Computed values

gas-phase dissociation InMe2(OSiH3)⁺ → InMe(OSiH3) + CH3⁺ / ωB97M-V//ωB97X-D3(BJ) (remark: not checked against measurements) / 0 K dissociation energy 3.62 eV
the gas-phase dissociation CH2NHMe⁻ → NHMe + CH2⁻, parent molecule: methylaminomethyl radical / ωB97M-V//ωB97X-D3(BJ) (remark: not checked against measurements; more diffuse functions might bind the anion more; the ion is at best metastable) / 0 K dissociation energy 3.10 eV
gas-phase dissociation AlH3(OMe2)⁻ (in loosely held pieces) → AlH3⁻ + Me2O / ωB97M-V//ωB97X-D3(BJ) (remark: not checked against measurements; the ion is at best metastable; a dipole-bound anion wouldn't show in this basis) / 0 K dissociation energy 0.19 eV
cleavage of free GeClI⁺ into GeCl and I with the charge retained on the I fragment / ωB97M-V//ωB97X-D3(BJ) (remark: not checked against measurements) / 0 K dissociation energy 3.54 eV
the gas-phase dissociation BCl2(OtBu)⁺ → BCl(OtBu)⁺ + Cl / ωB97M-V//ωB97X-D3(BJ) (remark: not checked against measurements) / 0 K dissociation energy 0.98 eV
the gas-phase dissociation GeCl2(PMe3)⁺ → GeCl(PMe3)⁺ + Cl / ωB97M-V//ωB97X-D3(BJ) (remark: not checked against measurements) / 0 K dissociation energy 2.23 eV
gas-phase dissociation Co(CO)2(NO)(NCMe)⁻ → Co(CO)2(NCMe) + NO⁻, NCMe: acetonitrile / ωB97M-V//ωB97X-D3(BJ) (remark: not checked against measurements; spin-contaminated; the ion is at best metastable) / 0 K dissociation energy 1.71 eV
gas-phase dissociation RuMe4⁺ → RuMe3⁺ + CH3 / ωB97M-V//ωB97X-D3(BJ) (remark: not checked against measurements) / 0 K dissociation energy 2.49 eV